Computed values

With DFT (PBEsol), we obtain for the 180-degree domain wall lying in (100) in ferroelectric Pca21 ZrO2 (with the tetragonal pattern reversed and the polar layers in register, at -3% biaxial strain across the polar axis) (remark: not checked against measurements) a domain wall energy per unit area of 90 mJ/m², an energy barrier for rigid translation of the entire wall by one step, O crossing the cation plane of 53.7 mJ/m² and a wall polarization change ΔP, with oxygen crossing the cation layer of 127.7 μC/cm2.
Calculations on the 180-degree domain wall lying in (010) in ferroelectric Pca21 Zr0.821Ce0.179O2 (inverted tetragonal order, polar layers lined up across the wall, wall region of Pbca type, single disorder realization, 168 sites) with PBEsol on r2SCAN+rVV10 geometries (remark: not checked against measurements) yield a domain wall energy per unit area of -9 mJ/m² and a mean barrier for the wall to move one step, held flat (with oxygen crossing the cation plane) of 271 mJ/m².
Calculations on the 180° polarization domain wall with (110) as its wall plane in ferroelectric tetragonal KNbO3 (ε_11 = ε_22 = -3%, P ∥ x_3) with LDA on r2SCAN+rVV10 geometries (remark: not checked against measurements) yield a domain wall energy per unit area of 48.8 mJ/m².
With LDA on r2SCAN+rVV10 geometries, we obtain for a 180° ferroelectric domain wall lying in the (11-20) plane of wurtzite ZnO ((11-20) armchair IDB, ε_xx = ε_yy = +3% with z ∥ c) (remark: not checked against measurements) a domain wall energy per unit area of 171.9 mJ/m² and a Peierls energy barrier for one-step translation of the whole domain wall of 91.1 mJ/m².
Calculations on a 180° ferroelectric domain wall lying in the (31-40) plane of wurtzite CuI (IDB* wall with one kink per 3.5 unit cells, moving by kink propagation, +3% biaxial strain in the basal plane) with HSE06 on r2SCAN+rVV10 geometries (remark: not checked against measurements) yield a domain wall energy per unit area of 78.5 mJ/m² and a Peierls energy barrier for one-step translation of the whole domain wall of 11.1 mJ/m².
With r2SCAN+rVV10, we obtain for the head-to-tail 90° domain wall on (101) in polar orthorhombic (Pca21) Hf0.5Zr0.5O2 (a twin that exchanges a and c, by the operation (c,-b,a), cations ordered in planes that alternate along b) (remark: not checked against measurements) a domain wall energy per unit area of 605 mJ/m², a coherent domain-wall motion barrier per step, with O kept in its cation tetrahedron of 98.3 mJ/m², an E_crit for rigid DW motion (0 K, O remaining in its cation tetrahedron) of 9.2 MV/cm, a change in polarization across the wall, with oxygen staying in its cation tetrahedron of 75.0 μC/cm2 and a domain-wall expansion (wall-normal) of 3 pm.
Calculations on the 180-degree domain wall lying in (010) in ferroelectric Pca21 HfO2 (tetragonal pattern retained, polar layers in registry, ε_a = -1.5% and ε_b = 0% normal to the polar axis) with LDA on r2SCAN+rVV10 geometries (remark: not checked against measurements) yield a domain wall energy per unit area of 455 mJ/m² and a coherent domain-wall motion barrier per step, with O kept in its cation tetrahedron of 33.7 mJ/m².
Calculations on the 180° domain wall on (10-10) in wurtzite ZnS (the zigzag inversion boundary IDB*) with r2SCAN+rVV10 (remark: not checked against measurements) yield a domain wall energy per unit area of 170.7 mJ/m², a Peierls energy barrier for one-step translation of the whole domain wall of 250.1 mJ/m², an electric field at which the barrier to whole-wall motion vanishes at 0 K of 25 MV/cm and a ΔP (across the wall) of 128.5 μC/cm2.
Calculations on the 180-degree domain wall on (10-10) in R3c-phase LiNbO3 (the X wall) with DFT (PBEsol) (remark: not checked against measurements) yield a domain wall energy per unit area of 162.3 mJ/m², a Peierls energy barrier for one-step translation of the whole domain wall of 18.8 mJ/m² and a ΔP (across the wall) of 160.0 μC/cm2.
Calculations on a 180° ferroelectric domain wall lying in the (21-30) plane of wurtzite AlN (IDB* wall with one kink per 2.5 unit cells, moving by kink propagation, +2% biaxial strain in the basal plane) with LDA on r2SCAN+rVV10 geometries (remark: not checked against measurements) yield a domain wall energy per unit area of 270.8 mJ/m² and a Peierls energy barrier for one-step translation of the whole domain wall of 153.1 mJ/m².
Calculations on a 180° ferroelectric domain wall lying in the (11-20) plane of wurtzite InN ((11-20) armchair IDB, ε_xx = ε_yy = +2% with z ∥ c) with HSE06 on r2SCAN+rVV10 geometries (remark: not checked against measurements) yield a domain wall energy per unit area of 207.9 mJ/m² and a Peierls energy barrier for one-step translation of the whole domain wall of 167.4 mJ/m².
Calculations on a 180° ferroelectric domain wall lying in the (21-30) plane of wurtzite Ga0.685Sc0.315N (IDB* inversion domain boundary, kinks every 2½ unit cells, wall step by motion of these kinks, one realization of random disorder on 216 sites) with r2SCAN+rVV10 (remark: not checked against measurements) yield a domain wall energy per unit area of 259 mJ/m².
With r2SCAN+rVV10, we obtain for the 180° domain wall on (21-30) in wurtzite Al0.833B0.167N (an IDB* with a kink every 2½ cells, whose step moves those kinks, one random arrangement of 216 sites) (remark: not checked against measurements; a lower form on the path isn't counted) a domain wall energy per unit area of 310 mJ/m².
Calculations on the 180° domain wall on (31-40) in wurtzite BN (an IDB* with a kink every 3½ cells, whose step moves those kinks, at +4% biaxial strain across the polar axis) with r2SCAN+rVV10 (remark: not checked against measurements) yield a domain wall energy per unit area of 766 mJ/m², a Peierls energy barrier for one-step translation of the whole domain wall of 443.9 mJ/m², an electric field at which the barrier to whole-wall motion vanishes at 0 K of 62 MV/cm and a ΔP (across the wall) of 403.4 μC/cm2.
With r2SCAN+rVV10, we obtain for a 180° ferroelectric domain wall lying in the (11-20) plane of wurtzite Al0.917Sc0.083N (armchair IDB, one randomly generated alloy supercell, N = 240 sites) (remark: not checked against measurements) a domain wall energy per unit area of 268 mJ/m² and a mean domain-wall motion barrier (rigid planar wall, one step) of 280 mJ/m².
With r2SCAN+rVV10, we obtain for the 180° domain wall on (11-20) in wurtzite Al0.750Mg0.125Hf0.125N (the armchair inversion boundary, one random arrangement of 240 sites) (remark: not checked against measurements) a domain wall energy per unit area of 268 mJ/m² and a mean domain-wall motion barrier (rigid planar wall, one step) of 194 mJ/m².